DFT results

Formula & System & Functional & Remark & Result \\
\hline
amorphous In-Ga oxide (In:Ga = 1:5) & Ga atom (bonded to 5 O at 1.90 to 2.06 Å), defect-free, quenched sample 7 & r²SCAN & such values missed their lab check; a learned potential made the glass & ⁷¹Ga QCC (C_Q) 12.9 MHz; quadrupolar asymmetry 0.51 \\
polar orthorhombic (Pca21) HfO$_2$ with Ce on 12.5% of the cation sites & (111) thin film, 0% epitaxial strain, one Hf$_{28}$Ce$_4$O$_{64}$ SQS supercell, lowest unconstrained path found for ferroelectric switching of 32 f.u. & DFT-LDA & not checked against measurements & ferroelectric switching barrier 46.0 meV per formula unit \\
gaseous SeMe(tBu)⁺ & doublet, cation of: (tert-butyl)(methyl)selenium & ωB97X-D3(BJ) & - & Se Hirshfeld charge 0.51 e; Hirshfeld charge of the methyl ligand 0.19 e; net charge on the tert-butyl ligand from Hirshfeld population analysis 0.30 e; Hirshfeld atomic spin population of selenium 0.85; Hirshfeld spin population of the methyl group 0.08; Hirshfeld spin population on the t-Bu group 0.08 \\
In-Zn-O in the amorphous phase (In:Zn at. ratio 1:1) & In atom (bonded to 5 O; 2.70 Å from the defect) at an O vacancy (charge +2; the missing O was bonded to 2 In and 2 Zn; nearest metals In at 2.2 Å, Zn at 2.3 Å, Zn at 2.5 Å, In at 2.7 Å and Zn at 2.9 Å) & HSE06 on r²SCAN geometries & such values missed their lab check, which had only other elements; a learned potential made the glass; includes a lasting rearrangement of the glass & ¹¹⁵In NMR quadrupolar coupling parameter C_Q -166 MHz \\